{"formula": "Ba2Au3Sn6", "sg": "P-62m", "case": "197Au Mössbauer spectrum", "xc": "r²SCAN", "quadrupole splitting (Au) [mm/s]": -0.49, "field gradient Vzz (Au) [×10²¹ V/m²]": -4.66, "field gradient's asymmetry (Au)": 0.11}